substrate-free HfO$_{2}$ film with a thickness of 6 cation layers, cut parallel to the (100) plane of the polar Pca21 crystal, polar c axis, coverage of 2 NH$_{3}$ per 25 Å² on each face
functional: r2SCAN+rVV10
remark: not checked against measurements; it may have no barrier to the lower form; only metastable
polar displacement at the film center normalized to the bulk value (along the bulk polar direction): 97 %
mid-film cation–anion polar displacement (in-plane magnitude): 0.278 Å
magnitude of the relative cation–anion displacement along the surface normal in the middle of the slab: 0.000 Å

substrate-free ZrO$_{2}$ film with a thickness of 3 cation layers, cut parallel to the (111) plane of the polar Pca21 crystal, polarization along c, 1 F⁻ adsorbed on the positive surface and 1 O replaced by F on the negative surface per 46 Å² cell
functional: r2SCAN+rVV10
remark: not checked against measurements
polar displacement at the film center normalized to the bulk value (along the bulk polar direction): 102 %
mid-film cation–anion polar displacement (in-plane magnitude): 0.227 Å
polar displacement of cations relative to anions at the film center, toward the positive surface: 0.187 Å